r2SCAN meta-GGA gives CuZn₂MnS₄ (I-42m) a real part of the dielectric constant at a wavelength of 633 nm of 4.0 and an ε″(633 nm) of 0.61.

r2SCAN meta-GGA gives YCu₂Sn₂ (P4/nmm) a real part of the dielectric constant at a wavelength of 633 nm of 1.9 and an ε″(633 nm) of 23.

r2SCAN meta-GGA gives CrNi₄Cu (P4/mmm) a real part of the dielectric constant at a wavelength of 633 nm of -10 and an ε″(633 nm) of 23.

r2SCAN meta-GGA gives LaSn₂ (Cmmm) a real part of the dielectric constant at a wavelength of 633 nm of -3.4 and an ε″(633 nm) of 17.

r2SCAN meta-GGA predicts that PdPt₂Ag (P4/mmm) has a real part of the dielectric constant at a wavelength of 633 nm of -17 and an ε″(633 nm) of 18.

r2SCAN meta-GGA gives AuCu3-type LuGa₃ a real part of the dielectric constant at a wavelength of 633 nm of -13 and an ε″(633 nm) of 35.

r2SCAN meta-GGA gives YMo₂Al₄ (I4/mmm) a real part of the dielectric constant at a wavelength of 633 nm of 0.19 and an ε″(633 nm) of 18.

r2SCAN meta-GGA predicts that Sr2Cu2Ag (Immm) has a real part of the dielectric constant at a wavelength of 633 nm of -8.6 and an ε″(633 nm) of 9.0.

r2SCAN meta-GGA gives Sc₃NiRh₂Sn₃ (P-62m) a real part of the dielectric constant at a wavelength of 633 nm of 8.1 and an ε″(633 nm) of 21.

r2SCAN meta-GGA predicts that Rh₃VS₄ (P-43m) has a real part of the dielectric constant at a wavelength of 633 nm of -2.5 and an ε″(633 nm) of 9.0.

r2SCAN meta-GGA gives Ag4ZnGa (Pmm2) a real part of the dielectric constant at a wavelength of 633 nm of -18 and an ε″(633 nm) of 15.

r2SCAN meta-GGA predicts that Ca5YbO6 (C2/m) has a real part of the dielectric constant at a wavelength of 633 nm of 3.2 and an ε″(633 nm) of 0.96.